Simulation summary

With r²SCAN, we obtain for CoIr16Si15 [Cm] a bulk modulus B of 224 GPa.
With r²SCAN, we obtain for ScB3O6 [Ibam] an E_f of -2.85 eV atom⁻¹.